{"compound": "amorphous InGaZnO4", "system": "In atom (bonded to 5 O; 2.69 Å from the defect) at interstitial H (charge +1; as a hydroxyl; nearest metals Ga at 2.5 Å, In at 2.7 Å, In at 2.8 Å, Ga at 3.1 Å and In at 3.1 Å)", "method": "DFT (r2SCAN)", "remark": "not checked against measurements; a learned potential made the glass; without the cell's charged background, about 0.2 eV higher per unit of positive charge; with the core hole its sign may differ", "initial-state In 1s binding-energy shift (relative to its element's mean in the defect-free film) [eV]": 0.07, "initial-state In 1s binding-energy shift (relative to the same atom without the defect) [eV]": 0.31}